Calculations on Hf2GaC (hafnium gallium carbide) (P63/mmc) with hybrid DFT (HSE06) yield a V/N of 16.3 Å^3/atom. Calculations on Hf4N (Cmmm) with MACE-MPA-0 (machine-learned potential) yield an E_form of -0.76 eV per atom.